formula  symmetry  case  measured  theory  remark  E$_{vac}$ − E$_{CBM}$ [eV]
In2GaP2Sb  I-4m2  (100) surface, 10.5 Å film  -  SCAN+rVV10  -  4.17
Sc2Te3  R-3  (10-10) surface, 8.1 Å film  -  vdW-DF3-opt1  -  4.75
In2AlAs2Sb  Cm  (010) surface, 10.8 Å film  -  r²SCAN  -  3.97
RuTlF$_{6}$(11-20) surface  R-3m, #166  7.7 Å film  -  HSE06  -  6.18
BaSr$_{3}$S$_{4}$(110) surface  P4/mmm, #123  12.2 Å film  -  PBEsol+D3(BJ)  -  1.72
Cd$_{2}$Hg$_{2}$STe$_{3}$(11-20) surface  R3m, #160  9.0 Å film  -  PBEsol  -  4.29
KAgSe  P4/nmm  (100) surface, 8.9 Å film  -  HSE06  -  2.51
ZnSe(010) surface  Pmmn, #59  12.3 Å film  ZnSe (F-43m): electron affinity 3.9 eV  HSE12s  -  3.49
Ba2MgBi2  Cmc21  (100) surface, 7.5 Å film  -  MS-PBEl  -  3.03
Pb$_{2}$CdSe$_{2}$Te(11-20) surface  P-3m1, #164  8.6 Å film  -  r²SCAN  -  3.67
imiterite (Ag$_{2}$HgS$_{2}$)  -  (010) face, 7.9 Å film  -  r²SCAN  -  4.50
CdO(0001) surface  P6$_{3}$/m, #176  5.6 Å film  -  vdW-DF2  -  5.16
InP  -  (100) film, about 14 Å thick, with Sb for the outermost P  -  PBEsol  -  3.97
Cd$_{3}$Zn$_{2}$S$_{3}$Te$_{2}$(100) surface  I-4m2, #119  8.4 Å film  -  HSE06  -  3.78
Ba$_{2}$SeTe(110) surface  P4/mmm, #123  16.9 Å film  -  HISS+SOC  -  2.33
KZnSb(11-20) surface  P6$_{3}$/mmc, #194  4.5 Å film  -  PBEsol  -  2.32
Ca2BiSb  R3m  (11-20) surface, 4.9 Å film  -  r²SCAN  -  3.53
Sr$_{2}$OTe(110) surface  Cmcm, #63  16.2 Å film  -  vdW-DF-cx  -  2.81
SiSn(100) surface  C2, #5  3.8 Å film, hydrogen-capped  -  vdW-DF3-opt1  -  2.93
PbAl2TiO6  C2/c  (001) surface, 5.5 Å film  -  PBEsol  -  3.04
Ba$_{2}$MgAsSb(100) surface  Cmc2$_{1}$, #36  4.7 Å film  -  r²SCAN  -  1.25
ScNbO4  C2/m  (100) surface, 12.3 Å film  -  r²SCAN+D3(BJ)  -  4.40
AlCoF₆(101̄0) slab  R3̄  4.3 Å film  -  r²SCAN  doubtful: the cells may differ in a second way, such as a distortion that only some of them made, so their differences needn't come from the stated change  8.56
P2WO8  -  N substituting for P in a sheet, 1 in 6  -  HSE06  doubtful  8.07
BaLaNO(100) surface  Pca2$_{1}$, #29  7.4 Å film  -  r²SCAN+D3(BJ)  -  1.02
Si$_{2}$Se  -  2D slab  -  r²SCAN  -  4.65
CaAl$_{2}$Se$_{4}$  -  film with its surfaces parallel to the (100) planes, about 7 Å thick (on the ordered crystal's own axes), with S for the outermost Se  -  TASK  -  1.87
InGa4NAs4  R3m  (11-20) surface, 5.9 Å film  -  HSE06  -  4.30
Ge2SeTe  R3m  sheet, 1 layer  -  rev-vdW-DF2  doubtful  3.61
CsBH4  F-43m  (001) surface, 7.2 Å film  -  LDA  -  1.18
In$_{5}$AlAs$_{6}$(10-10) surface  P31m, #157  12.7 Å film  -  mTASK  -  3.29
Zr$_{3}$TiS$_{8}$  -  2D slab  -  MS0  -  5.43